the HfSi(210) surface reaction SiHF₂* → SiF₂* + H* (Si-terminated slab, cell edges b < c < a) was studied in harmonic transition-state theory on optB88-vdW//rev-vdW-DF2 (remark: the same calculation in rev-vdW-DF2 missed its lab check on barriers), where its log10(kf/s⁻¹) at 200 °C equals 9.5, its log10(kf/s⁻¹) at 300 °C equals 10.1, its log10(kf/s⁻¹) at 400 °C equals 10.5 and its log10 of the reverse rate constant in s⁻¹ at 300 °C, per site at unit coverages equals 11.2.

Reacted BCl3 (split into BCl2F (with F from the slab, with no bond to the surface) and Cl (on Al)) on AlN(10-10), with one F on each top Al and one H on each top N (surface coverage 1.08 nm⁻²) was studied in r²SCAN on r²SCAN+rVV10 geometries (remark: other products may be lower), where its vacuum-level shift upon adsorption (vs. the adsorbate-free surface) equals -0.16 eV.

An Al atom (bonded to 2 C and Cl, and to O of the surface) of intact adsorbed AlMe2Cl on β-Si3N4(0001) with 6.0 OH and 6.0 NH per nm² (coverage 0.67 per nm²) was studied in PBEsol ΔSCF on r²SCAN+rVV10 geometries (remark: not checked against measurements; the surface is metastable, as it has a lower form; a bond of the surface opens), where its Al 2p3/2 binding energy shift relative to Al bonded to 2 C and Cl in gas-phase AlMe2Cl equals -2.43 eV.

Within rev-vdW-DF2, the reaction Ta(CH3O)(NH2)* + H* → Ta(NH2)* + CH3OH* on N-terminated ε-TaN(10-11) (remark: this method puts whole depositions too far uphill) is found to have a ΔEr (each adsorbed species calculated separately) of 1.98 eV.

Within r²SCAN+rVV10, the band of the rock of SiH3 bonded to Si (mixed with the motion of the slab's own bonds; 4 modes per cell) at the reacting site after the step Si2H6(g) → SiH3* + SiH3* (at the two atoms of one dimer (bare Si and bare Si)) on otherwise H-covered Si0.5Ge0.5(001)-2×1 (2.5 nm² cell) (remark: not checked against measurements; the product may have lower forms) is found to have an IIR per cell (E ⊥ surface) of 0.9 km/mol.

Within r²SCAN, P substituting for Cu at the coincidence interface of Al-terminated θ-CuAl2(001) with Ti(0001) (one impurity atom per 1.08 nm², near-coincidence match of 3:15 surface cells, in-plane rotation 15°, misfit accommodated by straining the titanium 0.1% and -3.6%) (remark: this method missed its lab check; an idealized interface, with no sites tried inside the Ti; the partner has distorted; the host has moments that may be an artifact; the interface was relaxed in a higher electronic state; the conductor would break within itself first; the fracture surfaces are metastable) is found to have a Rice-Wang change in work of separation per solute atom, solute on the CuAl₂ fracture surface (negative if embrittling) of 0.73 eV and a solute effect on work of separation, ΔW_sep per unit area, solute on the CuAl₂ cleavage surface of 0.11 J/m2.

An O atom (bonded to 1 In, 1 Ga and 1 Zn; 2.71 Å from the defect) at an O vacancy holding two H (charge +2; as one H on metal and a hydroxyl; the missing O was bonded to 3 In and 1 Zn; nearest metals In at 2.2 Å, In at 2.4 Å, Zn at 2.5 Å, In at 3.1 Å and In at 3.2 Å) in a-InGaZnO (In:Ga:Zn = 1:3:6) was studied in r²SCAN (remark: not checked against measurements; a learned potential made the glass; without the cell's charged background, about 0.2 eV higher per unit of positive charge; with the core hole its sign may differ), where its O 1s binding energy shift in the initial-state approximation, relative to the O mean in the pristine film equals -0.06 eV and its initial-state O 1s core-level binding energy shift relative to the same atom in the defect-free structure equals 0.32 eV.

Within r²SCAN on r²SCAN+rVV10 geometries, a C atom (bonded to 3 H and C; one of 2 alike) of intact adsorbed ZnEt2 on Cu(111) (clean surface) (surface coverage 0.67 nm⁻²) (remark: at best metastable, as a reacted form is lower) is found to have a ground-state Bader charge of C of -0.04 e, a Bader charge of C with the core hole (hole charge included) of -1.08 e and an adsorbate Bader electron gain in the core-hole state (overstates charge transfer) of 0.40.

Within r²SCAN, Ag segregated to the coincidence interface between Mo(110) and Si-terminated 3C-SiC(111) (on the most loosely packed Mo site, 0.84 nm²/solute, 6:5 matched surface cells, rotated 19.5°, SiC strained by 2.3%/0.2%) (remark: not checked against measurements; an idealized interface, with no sites tried inside the SiC) is found to have a dopant or impurity segregation energy, bulk Mo substitutional site as zero (negative if trapped) of -0.69 eV.

An O atom (neighbours Ga at 1.81 Å (which has 4 O), In at 2.09 Å (6 O), In at 2.14 Å (6 O)) in amorphous InGaZnO₄ generated with a cooling rate of 270 K/ps (quenched structure 6, no defects, broadening of 1 eV, energy axis shifted so the ZnO peak matches experiment) was studied in r²SCAN with a full core hole (remark: such values missed their lab check; a learned potential made the glass), where its O K-edge absorption onset at a cross section of 0.25 Mb equals 532.25 eV, its absorption-weighted mean photon energy ⟨E⟩ at the O K edge from 528 to 548 eV equals 538.42 eV, its energy of the 1st of 2 peaks in the oxygen K-edge X-ray absorption spectrum equals 534.4 eV and its position of the 2nd of 2 oxygen K-edge absorption peaks equals 539.4 eV.

N replacing Ge at the 90° Lomer dislocation in Ge (Fd-3m) (Burgers vector 1/2⟨110⟩, line along ⟨110⟩, glide plane (001), core structure: 5/7 ring, one defect per 16.1 Å of line) was studied in dielectric-dependent r²SCAN hybrid on r²SCAN geometries (remark: the same calculation in r2SCAN missed its lab check in Si; an electronic state is unsure; the crystal between the cell's cores is strongly sheared), where its defect–dislocation binding energy for q = +1, positive for attraction equals 2.08 eV.

Within LAK on r²SCAN geometries, an O atom (neighbours Zn at 1.87 Å (which has 3 O), Zn at 1.94 Å (4 O), Zn at 1.94 Å (5 O); 3.26 Å from the defect) at an O vacancy holding one H (charge -1; as H on metal; the missing O was bonded to 2 In and 2 Zn; nearest metals Zn at 1.7 Å, Zn at 2.0 Å, In at 2.1 Å, In at 2.1 Å and In at 3.1 Å) in a-InGaZnO (In:Ga:Zn = 1:1:2) (remark: such values missed their lab check; a learned potential made the glass; it may ionize in a larger cell; metals trap two of the electrons, and in HSE06 such forms are almost never as stable as charge +1) is found to have a ¹⁷O quadrupolar coupling constant C_Q of 3.80 MHz and a quadrupolar asymmetry of 0.29.

The 11 O atoms (those within 4 Å of the defect) at an O vacancy (charge 0; the missing O was bonded to 3 Ga; nearest metals Ga at 1.5 Å, Ga at 1.8 Å, Ga at 2.4 Å, Zn at 3.2 Å and Ga at 3.5 Å) in a-GaZnO (Ga:Zn = 5:1) was studied in r²SCAN (remark: not checked against measurements; a learned potential made the glass), where its mean initial-state chemical shift in O 1s binding energy with respect to the same sites in the defect-free host equals 0.00 eV.

Within rev-vdW-DF2, the reaction AlH3(N(CH3)3)* → AlH3* + N(CH3)3* on Al-terminated RuAl(100) precovered with 22.3 Ru per nm² (slab cell with a surface area of 1.07 nm²) (remark: the layer has a lower arrangement that the search missed; the program warned about an electronic state; the layer is metastable) is found to have an Al-N separation at the saddle point for the dissociating bond of 2.66 Å, a transition-state imaginary-mode wavenumber with immobile slab atoms, sign dropped of 108 cm-1, a net Bader charge of the adsorbate at the transition state of 0.48 e and a ZPE correction to the forward barrier of -0.08 eV.

A Ga atom (bonded to 4 O; 3.28 Å from the defect) at an O vacancy holding one H (charge +1; as H on metal; the missing O was bonded to 1 In, 1 Ga and 1 Zn; nearest metals Ga at 1.9 Å, In at 2.2 Å, Zn at 2.2 Å, Ga at 3.4 Å and Ga at 3.6 Å) in a-InGaZnO (In:Ga:Zn = 1:4:1) was studied in r²SCAN (remark: not checked against measurements; a learned potential made the glass; without the cell's charged background, about 0.2 eV higher per unit of positive charge; with the core hole its sign may differ), where its Ga 1s binding energy shift in the initial-state approximation, relative to the Ga mean in the pristine film equals -0.20 eV and its initial-state Ga 1s core-level binding energy shift relative to the same atom in the defect-free structure equals 0.06 eV.

Within rev-vdW-DF2, Pd substituting for one Al atom at a depth of 2.2 Å in Al/Rh-terminated RhAl(110) is found to have a height of the palladium atom over the uppermost atoms of the pristine surface of -2.18 Å, an off-centre displacement of the palladium atom of 0.00 Å, a Pd–Rh NN distance of 2.60 Å, a Pd–Al NN distance of 2.94 Å, an atoms-in-molecules (AIM) charge of palladium of -0.31 e and a maximum atomic displacement d_max in the host of 0.12 Å.